At the r²SCAN+U shifted to the HSE06 gap level, Sr2CrO4Cl (Pbcm) shows a refractive index at 589 nm (along a) of 1.89, a refractive index at 589 nm (along b) of 1.86 and a refractive index at 589 nm (along c) of 1.87.
According to r²SCAN shifted to the HSE06 gap, rosenhahnite (Ca3Si3O8(OH)2) has a refractive index at 589 nm (at 12° from b) of 1.63, a refractive index at 589 nm (at 53° from c) of 1.65 and a refractive index at 589 nm (at 37° from a) of 1.65.
At the r²SCAN+U+rVV10 shifted to the HSE06 gap level, Sr2FeO3Br (P4/nmm) shows a refractive index at 589 nm (across c) of 2.03 and a refractive index at 589 nm (along c) of 2.00.
At the r²SCAN+rVV10 shifted to the HSE06 gap level, KSmIn2Br6 (R3) shows a refractive index at 589 nm (across c) of 2.06 and a refractive index at 589 nm (along c) of 2.02.
At the r²SCAN+rVV10 shifted to the HSE06 gap level, GdSI (Pmmn) shows a refractive index at 589 nm (along a) of 2.33, a refractive index at 589 nm (along b) of 2.25 and a refractive index at 589 nm (along c) of 2.21.
According to r²SCAN shifted to the HSE06 gap, NaNF (P21/c) has a refractive index at 589 nm (at 11° from c) of 1.31, a refractive index at 589 nm (along b) of 1.33 and a refractive index at 589 nm (at 17° from a) of 1.44.
According to r²SCAN+rVV10 shifted to the HSE06 gap, RbPtPaSe3 (Cmcm) has a refractive index at 589 nm (along a) of 3.33, a refractive index at 589 nm (along b) of 2.91 and a refractive index at 589 nm (along c) of 5.26.
At the r²SCAN+rVV10 shifted to the HSE06 gap level, BaLu2Se4 (Pnma) shows a refractive index at 589 nm (along a) of 2.62, a refractive index at 589 nm (along b) of 2.70 and a refractive index at 589 nm (along c) of 2.67.
At the r²SCAN shifted to the HSE06 gap level, RbAuF4 (I4/mcm) shows a refractive index at 589 nm (across c) of 1.54 and a refractive index at 589 nm (along c) of 1.62.
At the r²SCAN+U shifted to the HSE06 gap level, Cs2ZnCoO4 (Fddd) shows a refractive index at 589 nm (along a) of 2.07, a refractive index at 589 nm (along b) of 1.85 and a refractive index at 589 nm (along c) of 1.81.
At the r²SCAN shifted to the HSE06 gap level, YBi3O6 (R-3) shows a refractive index at 589 nm (across c) of 2.37 and a refractive index at 589 nm (along c) of 2.28.
According to r²SCAN shifted to the HSE06 gap, Sr6N3ClF2 (P-3m1) has a refractive index at 589 nm (across c) of 2.19 and a refractive index at 589 nm (along c) of 2.20.
At the r²SCAN shifted to the HSE06 gap level, BiMg2ZrO6 (R3) shows a refractive index at 589 nm (across c) of 2.47 and a refractive index at 589 nm (along c) of 2.31.
According to r²SCAN+rVV10 shifted to the HSE06 gap, Cs3CuTeS9 (Cmce) has a refractive index at 589 nm (along a) of 2.56, a refractive index at 589 nm (along b) of 2.32 and a refractive index at 589 nm (along c) of 2.18.
At the r²SCAN shifted to the HSE06 gap level, CeCuSe2 (P21/c) shows a refractive index at 589 nm (at 8° from a) of 2.97, a refractive index at 589 nm (along b) of 3.11 and a refractive index at 589 nm (nearly perpendicular to the ab plane) of 3.22.
According to r²SCAN+U shifted to the HSE06 gap, FeCrF5 (P-1) has a refractive index at 589 nm (at 42° from c) of 1.56, a refractive index at 589 nm (at 35° from a) of 1.59 and a refractive index at 589 nm (at 27° from b) of 1.60.
At the r²SCAN+rVV10 shifted to the HSE06 gap level, VF5 (Pnma) shows a refractive index at 589 nm (along a) of 1.75, a refractive index at 589 nm (along b) of 1.77 and a refractive index at 589 nm (along c) of 1.84.
According to r²SCAN+rVV10 shifted to the HSE06 gap, KUH2Cl8 (P-1) has a refractive index at 589 nm (at 38° from c) of 1.66, a refractive index at 589 nm (at 27° from a) of 1.70 and a refractive index at 589 nm (at 12° from b) of 1.73.
According to r²SCAN+U+rVV10 shifted to the HSE06 gap, TlIn2TiI6 (P1) has a refractive index at 589 nm (at 54° from c) of 2.53, a refractive index at 589 nm (at 23° from b) of 2.60 and a refractive index at 589 nm (at 43° from a) of 2.73.
At the r²SCAN shifted to the HSE06 gap level, MgPtO3 (R3c) shows a refractive index at 589 nm (across c) of 2.79 and a refractive index at 589 nm (along c) of 2.89.
At the r²SCAN shifted to the HSE06 gap level, Cs2AgSc3F12 (R-3m) shows a refractive index at 589 nm (across c) of 1.48 and a refractive index at 589 nm (along c) of 1.53.
At the r²SCAN shifted to the HSE06 gap level, BaRuV2O8 (P-3) shows a refractive index at 589 nm (across c) of 0.96 and a refractive index at 589 nm (along c) of 2.25.
According to r²SCAN+rVV10 shifted to the HSE06 gap, Ca3Ce2ThAs6 (C2/m) has a refractive index at 589 nm (along b) of 3.08, a refractive index at 589 nm (at 3° from a) of 3.15 and a refractive index at 589 nm (nearly perpendicular to the ab plane) of 2.82.
At the r²SCAN shifted to the HSE06 gap + SOC level, AgZnIrF6 (P-31c) shows a refractive index at 589 nm (across c) of 1.67 and a refractive index at 589 nm (along c) of 1.64.